Simulation summary

crystal, case, functional, remark, result
La-substituted polar orthorhombic HfO2 with La on 6.25% of cation sites and 1.56% of the O sites vacant to compensate it, "(001) film, -3% biaxial strain, Hf30La2O63 SQS cell, single domain, axis 1 = long axis, axis 3 ∥ P (fluorite reference)", DFT-PBEsol, not checked against measurements, e31 -0.71 C m⁻²; e32 -1.50 C m⁻²; e15 0.05 C m⁻²; e24 0.77 C m⁻²
wurtzite GaN containing 25 at.% antimony relative to total cations, "zero stress, one Ga36Sb12N48 special quasirandom structure (SQS), single-domain", DFT (r2SCAN), not checked against measurements, "e31 0.34 C m⁻²; e15 -0.37 C m⁻²; clamped-film piezoelectric coefficient e31,f 0.45 C m⁻²"
wurtzite AlN containing 41.7 at.% scandium relative to total cations, "zero stress, one Al28Sc20N48 special quasirandom structure (SQS), single-domain", r2SCAN+rVV10, -, "e31 -0.79 C m⁻²; e15 -0.21 C m⁻²; clamped-film piezoelectric coefficient e31,f -3.18 C m⁻²"
Ca-substituted polar orthorhombic HfO2 with Ca on 3.12% of cation sites and 1.56% of the O sites vacant to compensate it, "(001) film, -3% biaxial strain, Hf31CaO63 SQS cell, single domain, axis 1 = long axis, axis 3 ∥ P (fluorite reference)", r2SCAN+rVV10, not checked against measurements, e31 -0.47 C m⁻²; e32 -1.65 C m⁻²; e15 0.06 C m⁻²; e24 0.78 C m⁻²
"nitrogen-doped polar orthorhombic ZrO2 (space group Pca2_1), N on 3.12% of anion sites, compensating V_O on 1.56% of O sites", "single-domain (001)-oriented film, -2% biaxial strain, Zr32O61N2 supercell, axis 1 along the long axis, axis 3 along the polarization referenced to fluorite", r2SCAN+rVV10, not checked against measurements, e31 -0.56 C m⁻²; e32 -1.80 C m⁻²; e15 0.01 C m⁻²; e24 0.83 C m⁻²
La-substituted polar orthorhombic Hf0.5Zr0.5O2 with La on 12.5% of cation sites and 3.12% of the O sites vacant to compensate it, "mechanically free, single Hf14Zr14La4O62 SQS, monodomain, long axis as 1, polarization as 3, sign of P taken from the fluorite reference", DFT (r2SCAN), not checked against measurements, e31 -1.66 C m⁻²; e32 -1.69 C m⁻²; e15 0.01 C m⁻²; e24 0.50 C m⁻²
wurtzite GaN containing 33.3 at.% antimony relative to total cations, "zero stress, one Ga32Sb16N48 special quasirandom structure (SQS), single-domain", DFT (LDA), not checked against measurements, "e31 -0.58 C m⁻²; e15 -0.03 C m⁻²; clamped-film piezoelectric coefficient e31,f -0.19 C m⁻²"
Sc-substituted polar orthorhombic Hf0.5Zr0.5O2 with Sc on 12.5% of cation sites and 3.12% of the O sites vacant to compensate it, "(001) film, -2% biaxial strain, Hf14Zr14Sc4O62 SQS cell, single domain, axis 1 = long axis, axis 3 ∥ P (fluorite reference)", DFT-PBEsol, not checked against measurements; the polar phase is strongly distorted, e31 1.78 C m⁻²; e32 -1.43 C m⁻²; e15 0.50 C m⁻²; e24 1.18 C m⁻²
"wz-Al0.75Sc0.25N with Ti and compensating vacancies on 12.5% and 4.17% of the cation lattice sites, respectively", "zero stress, one Al28Sc12Ti6N48 special quasirandom structure (SQS), single-domain", hybrid DFT (HSE06), not checked against measurements, "e31 -0.59 C m⁻²; e15 -0.14 C m⁻²; clamped-film piezoelectric coefficient e31,f -3.91 C m⁻²"
Er-substituted polar orthorhombic ZrO2 with Er on 6.25% of cation sites and 1.56% of the O sites vacant to compensate it, "(001) film, -2% biaxial strain, Zr30Er2O63 SQS cell, single domain, axis 1 = long axis, axis 3 ∥ P (fluorite reference)", DFT-PBEsol, not checked against measurements, e31 -0.32 C m⁻²; e32 -1.82 C m⁻²; e15 0.03 C m⁻²; e24 0.89 C m⁻²
wurtzite GaN containing 16.7 at.% boron relative to total cations, "zero stress, one Ga40B8N48 special quasirandom structure (SQS), single-domain", hybrid DFT (HSE06), not checked against measurements, "e31 -0.41 C m⁻²; e15 -0.22 C m⁻²; clamped-film piezoelectric coefficient e31,f -0.45 C m⁻²"
"polar orthorhombic (Pca21) ZrO2 with Y on 12.5% of the cation sites, Ge on 6.25% of the cation sites and compensating vacancies on 3.12% of the O sites", "stress-free, one quasi-random Zr26Y4Ge2O62 cell, single domain, axis 1 the long one and 3 along the polarization as counted from fluorite", DFT-PBEsol, not checked against measurements, e31 1.07 C m⁻²; e32 -0.79 C m⁻²; e15 0.16 C m⁻²; e24 0.97 C m⁻²
In-substituted polar orthorhombic Hf0.5Zr0.5O2 with In on 12.5% of cation sites and 3.12% of the O sites vacant to compensate it, "mechanically free, single Hf14Zr14In4O62 SQS, monodomain, long axis as 1, polarization as 3, sign of P taken from the fluorite reference", DFT-PBEsol, not checked against measurements, e31 -0.30 C m⁻²; e32 -1.30 C m⁻²; e15 0.07 C m⁻²; e24 0.70 C m⁻²
"Hf0.5Zr0.5O2:(La,P) in the polar Pca2₁ phase, on 6.25% and 6.25% of cation sites respectively", "mechanically free, single Hf14Zr14La2P2O64 SQS, monodomain, long axis as 1, polarization as 3, sign of P taken from the fluorite reference", DFT (LDA), not checked against measurements; the polar phase is strongly distorted; a more distorted form of the stress-free polar phase is lower, e31 0.50 C m⁻²; e32 -4.21 C m⁻²; e15 0.32 C m⁻²; e24 0.53 C m⁻²
wurtzite-structure GaN containing 33.3 at.% calcium and 16.7 at.% tantalum relative to total cations, "zero stress, one Ga24Ca16Ta8N48 special quasirandom structure (SQS), single-domain", hybrid DFT (HSE06), not checked against measurements, "e31 -0.41 C m⁻²; e15 -0.19 C m⁻²; clamped-film piezoelectric coefficient e31,f -0.29 C m⁻²"
polar orthorhombic (space group No. 29) ZrO2 co-substituted with La (6.25% of cation sites) and Gd (6.25% of cation sites) plus compensating O-site vacancies (3.12% of O sites), "mechanically free, single Zr28La2Gd2O62 SQS, monodomain, long axis as 1, polarization as 3, sign of P taken from the fluorite reference", hybrid DFT (HSE06), not checked against measurements; the polar phase is strongly distorted, e31 0.18 C m⁻²; e32 -0.69 C m⁻²; e15 0.10 C m⁻²; e24 0.82 C m⁻²
polar orthorhombic HfO2 with Si substituting for 6.25% of the cations, "(001) film, -3% biaxial strain, Hf30Si2O64 SQS cell, single domain, axis 1 = long axis, axis 3 ∥ P (fluorite reference)", DFT (r2SCAN), not checked against measurements, e31 -0.92 C m⁻²; e32 -1.60 C m⁻²; e15 0.00 C m⁻²; e24 0.84 C m⁻²
La-substituted polar orthorhombic Hf0.75Zr0.25O2 with La on 12.5% of cation sites and 3.12% of the O sites vacant to compensate it, "mechanically free, single Hf21Zr7La4O62 SQS, monodomain, long axis as 1, polarization as 3, sign of P taken from the fluorite reference", hybrid DFT (HSE06), not checked against measurements; the polar phase is strongly distorted, e31 -1.41 C m⁻²; e32 -1.37 C m⁻²; e15 -0.06 C m⁻²; e24 0.43 C m⁻²
Lu-substituted polar orthorhombic ZrO2 with Lu on 12.5% of cation sites and 3.12% of the O sites vacant to compensate it, "mechanically free, single Zr28Lu4O62 SQS, monodomain, long axis as 1, polarization as 3, sign of P taken from the fluorite reference", DFT-PBEsol, not checked against measurements, e31 0.26 C m⁻²; e32 -1.17 C m⁻²; e15 0.04 C m⁻²; e24 1.02 C m⁻²
polar orthorhombic (space group No. 29) Hf0.5Zr0.5O2 co-substituted with Al (12.5% of cation sites) and Si (6.25% of cation sites) plus compensating O-site vacancies (3.12% of O sites), "mechanically free, single Hf13Zr13Al4Si2O62 SQS, monodomain, long axis as 1, polarization as 3, sign of P taken from the fluorite reference", DFT (r2SCAN), not checked against measurements; the polar phase is strongly distorted, e31 -1.88 C m⁻²; e32 -1.16 C m⁻²; e15 -0.41 C m⁻²; e24 0.81 C m⁻²
polar orthorhombic HfO2 with Ce substituting for 6.25% of the cations, "(111) film, +3% biaxial strain, Hf30Ce2O64 SQS cell, single domain, axis 1 = long axis, axis 3 ∥ P (fluorite reference)", DFT (LDA), not checked against measurements, e31 -2.47 C m⁻²; e32 -1.75 C m⁻²; e15 -0.37 C m⁻²; e24 0.80 C m⁻²
polar orthorhombic (space group No. 29) HfO2 co-substituted with La (12.5% of cation sites) and Ti (6.25% of cation sites) plus compensating O-site vacancies (3.12% of O sites), "mechanically free, single Hf26La4Ti2O62 SQS, monodomain, long axis as 1, polarization as 3, sign of P taken from the fluorite reference", DFT (r2SCAN), not checked against measurements; the polar phase is strongly distorted, e31 -1.18 C m⁻²; e32 -0.59 C m⁻²; e15 -0.32 C m⁻²; e24 0.43 C m⁻²
wurtzite GaN containing 33.3 at.% lanthanum relative to total cations, "(0001) layer biaxially strained by -2%, one quasi-random Ga32La16N48 structure, one polar domain", DFT-PBEsol, not checked against measurements, "e31 -1.05 C m⁻²; e15 -0.75 C m⁻²; clamped-film piezoelectric coefficient e31,f -1.17 C m⁻²"
La-substituted polar orthorhombic Hf0.5Zr0.5O2 with La on 6.25% of cation sites and 1.56% of the O sites vacant to compensate it, "(001) film, -2% biaxial strain, Hf15Zr15La2O63 SQS cell, single domain, axis 1 = long axis, axis 3 ∥ P (fluorite reference)", DFT-PBEsol, not checked against measurements, e31 -0.88 C m⁻²; e32 -1.82 C m⁻²; e15 -0.04 C m⁻²; e24 0.82 C m⁻²
"HfO2:(Ga,Nb) in the polar Pca2₁ phase, on 12.5% and 12.5% of cation sites respectively", "mechanically free, single Hf24Ga4Nb4O64 SQS, monodomain, long axis as 1, polarization as 3, sign of P taken from the fluorite reference", DFT (LDA), not checked against measurements, e31 -2.56 C m⁻²; e32 -1.85 C m⁻²; e15 -0.42 C m⁻²; e24 0.89 C m⁻²
polar orthorhombic (Pca21) ZrO2 with Sr on 6.25% of the cation sites and compensating vacancies on 3.12% of the O sites, "(111) film at -2% biaxial strain, one quasi-random Zr30Sr2O62 cell, single domain, axis 1 the long one and 3 along the polarization as counted from fluorite", r2SCAN+rVV10, not checked against measurements, e31 -0.38 C m⁻²; e32 -2.32 C m⁻²; e15 0.02 C m⁻²; e24 0.66 C m⁻²
Sc-substituted polar orthorhombic Hf0.5Zr0.5O2 with Sc on 6.25% of cation sites and 1.56% of the O sites vacant to compensate it, "(001) film, -3% biaxial strain, Hf15Zr15Sc2O63 SQS cell, single domain, axis 1 = long axis, axis 3 ∥ P (fluorite reference)", r2SCAN+rVV10, not checked against measurements, e31 -0.30 C m⁻²; e32 -1.79 C m⁻²; e15 0.07 C m⁻²; e24 0.89 C m⁻²
Be-substituted polar orthorhombic ZrO2 with Be on 3.12% of cation sites and 1.56% of the O sites vacant to compensate it, "(001) film, -2% biaxial strain, Zr31BeO63 SQS cell, single domain, axis 1 = long axis, axis 3 ∥ P (fluorite reference)", DFT (r2SCAN), not checked against measurements, e31 -0.60 C m⁻²; e32 -2.45 C m⁻²; e15 0.26 C m⁻²; e24 0.94 C m⁻²
"Sc-doped wurtzite AlN with Sc on 50% of cation sites, confined to alternate (0001) planes", "σ = 0, Al24Sc24N48 supercell, monodomain", DFT (LDA), -, "e31 -0.65 C m⁻²; e15 -0.30 C m⁻²; clamped-film piezoelectric coefficient e31,f -2.70 C m⁻²"
Al-substituted polar orthorhombic ZrO2 with Al on 18.8% of cation sites and 4.69% of the O sites vacant to compensate it, "mechanically free, single Zr26Al6O61 SQS, monodomain, long axis as 1, polarization as 3, sign of P taken from the fluorite reference", hybrid DFT (HSE06), not checked against measurements; the polar phase is strongly distorted, e31 -0.74 C m⁻²; e32 -0.93 C m⁻²; e15 -0.03 C m⁻²; e24 1.34 C m⁻²
wurtzite GaN with Li on 8.33% of the cation sites and P on 8.33% of the cation sites, "stress-free, one quasi-random Ga40Li4P4N48 cell, single domain", hybrid DFT (HSE06), not checked against measurements, "e31 -0.42 C m⁻²; e15 -0.24 C m⁻²; clamped-film piezoelectric coefficient e31,f -0.50 C m⁻²"
polar orthorhombic Hf0.5Zr0.5O2 with Ce substituting for 6.25% of the cations, "(001) film, -3% biaxial strain, Hf15Zr15Ce2O64 SQS cell, single domain, axis 1 = long axis, axis 3 ∥ P (fluorite reference)", DFT (LDA), not checked against measurements, e31 -0.41 C m⁻²; e32 -1.75 C m⁻²; e15 0.13 C m⁻²; e24 0.97 C m⁻²